| Formula | Symmetry | Functional | Refractive index at 589 nm (at 14° from c) | Refractive index at 589 nm (along b) | Refractive index at 589 nm (at 42° from a) |
|---|---|---|---|---|---|
| Ti2O(AsO4)2·H2O | No. 5 | r2SCAN shifted to the HSE06 gap | 1.94 | 1.96 | 1.99 |